Computed values

Within r²SCAN0, double perovskite TaAlSr2O6 is found to have a threshold energy for strong absorption (10 per micrometer) of 6.882 eV, a spectral reflectance at 589 nm of 9.994 %, a refractive index n (λ = 589 nm) of 1.925, an imaginary refractive index (589 nm) of 0.000, a refractive index n (λ = 193 nm) of 2.411 and an imaginary refractive index (193 nm) of 0.016.